Computed values

formula	space group	functional	N(E) within ~0.4 eV of E_F [states/eV per atom]	highest phonon frequency at q = 0 for the cell used in the calculation [cm⁻¹]	energy of mixing ΔE_mix (reference states: ZrTiGe and ZrNbGe, both in space group P4/nmm) [meV atom⁻¹]
Zr4Ti3NbGe4	I-42m	r2SCAN	0.696	327.7	-5.059